First-principles data

compound  case  method  remark  formation energy [eV]
hexagonal LaH$_{3}$O$_{3}$  neutral hydrogen vacancy (V$_{H}$), supercell size: 28 atoms, reference: pure elements  HSE06 hybrid DFT  doubtful: it includes the strain energy of another functional's geometry  2.8